In4Al2N3As3 (P3m1) | LAK | density of states N(E) averaged over approximately EF ± 0.4 eV 0.092 states/eV per atom
Cd7Se6Te (C2/m) | mTASK | density of states N(E) averaged over approximately EF ± 0.4 eV 0.069 states/eV per atom
Y2FeCoGe4 (C2), +2.25% biaxial strain in the (001) plane | DFT-LDA | density of states N(E) averaged over approximately EF ± 0.4 eV 0.755 states/eV per atom
Y6In3O2 (I4/mmm) | HSE06 hybrid DFT | density of states N(E) averaged over approximately EF ± 0.4 eV 0.385 states/eV per atom
Ge5S6 (R-3m) | rev-vdW-DF2 | density of states N(E) averaged over approximately EF ± 0.4 eV 0.386 states/eV per atom
PrAg7O12 (Im-3) | DFT (PBEsol) | density of states N(E) averaged over approximately EF ± 0.4 eV 0.343 states/eV per atom
TaCo6Ti5 (Cmmm) | DFT-LDA | density of states N(E) averaged over approximately EF ± 0.4 eV 1.339 states/eV per atom | maximum site-projected spin moment 0.001 μB
Nb15In (Pm-3m), sheared by +3% between the [001] and [110] axes | r2SCAN meta-GGA | density of states N(E) averaged over approximately EF ± 0.4 eV 1.064 states/eV per atom | energy relative to the unstrained structure 1.650 meV atom⁻¹ | shear stress 0.847 GPa
Co4AsP3Te4 (Cm) | DFT (PBEsol) | density of states N(E) averaged over approximately EF ± 0.4 eV 0.317 states/eV per atom
MgCd2Sn2Se5 (R-3m), R-3m-ordered, unlike-pair fraction 20% | r2SCAN meta-GGA | density of states N(E) averaged over approximately EF ± 0.4 eV 0.051 states/eV per atom | ΔE relative to the R3m ordered structure (20% unlike pairs) 0.077 meV atom⁻¹
Ag5Cu4Ge2Sb (P3m1) | DFT (PBEsol) | density of states N(E) averaged over approximately EF ± 0.4 eV 0.345 states/eV per atom
Sc8AlInBi2N4 (Imm2), biaxial ε∥ = +2%, (001) plane | DFT (PBEsol) | density of states N(E) averaged over approximately EF ± 0.4 eV 0.495 states/eV per atom | energy relative to the unstrained structure 8.504 meV atom⁻¹ | average in-plane stress (tensile positive) 4.003 GPa
SnPtNi6 (P4/mmm) | rSCAN | density of states N(E) averaged over approximately EF ± 0.4 eV 0.965 states/eV per atom | spin polarization near the Fermi level -47.80 % | maximum site-projected spin moment 0.840 μB
La10Ag8ZnAu (I4/mmm) | DFT (PBEsol) | density of states N(E) averaged over approximately EF ± 0.4 eV 1.067 states/eV per atom
Sc2Cu9Ga (P4/mmm) | r2SCAN meta-GGA | density of states N(E) averaged over approximately EF ± 0.4 eV 0.498 states/eV per atom | Hill shear modulus 44.80 GPa | VRH Young's modulus 119.9 GPa | C11 181.8 GPa | C12 75.17 GPa | C13 114.1 GPa
SnTeSe (P3m1) | rev-vdW-DF2 | density of states N(E) averaged over approximately EF ± 0.4 eV 0.429 states/eV per atom
AuAlF5 (P4/n) | HSE06+D3(BJ) (remark: doubtful: differences from other cells or methods may come from unequal k-meshes, smearings or other settings) | density of states N(E) averaged over approximately EF ± 0.4 eV 0.087 states/eV per atom
Pt4Ni5 (C2/m), ferromagnetically ordered | DFT (PBEsol) | density of states N(E) averaged over approximately EF ± 0.4 eV 1.503 states/eV per atom | spin polarization near the Fermi level -38.34 % | maximum site-projected spin moment 0.740 μB
La2Cu2S5 (P4_2/m) | DFT-LDA | density of states N(E) averaged over approximately EF ± 0.4 eV 0.332 states/eV per atom
C26H12Br4FeO2S12 (C2/c), biaxial ε∥ = +1%, (001) plane | r2SCAN meta-GGA | density of states N(E) averaged over approximately EF ± 0.4 eV 0.082 states/eV per atom | spin polarization near the Fermi level -25.50 % | maximum site-projected spin moment 3.844 μB
La2Co2PbGe3Si2 (Ima2) | DFT (PBEsol) | density of states N(E) averaged over approximately EF ± 0.4 eV 0.383 states/eV per atom | total energy with respect to the C2-ordered phase -5.305 meV atom⁻¹
TaNi2Al2Ge (I4/mmm) | r2SCAN meta-GGA | density of states N(E) averaged over approximately EF ± 0.4 eV 0.297 states/eV per atom
C14H4Te12 (P-1), lattice fixed to that of C14H4Se12 | r2SCAN+D3(BJ) | density of states N(E) averaged over approximately EF ± 0.4 eV 0.123 states/eV per atom
Nb2MoAl7Co (Cm) | PBEsol+SOC | density of states N(E) averaged over approximately EF ± 0.4 eV 0.463 states/eV per atom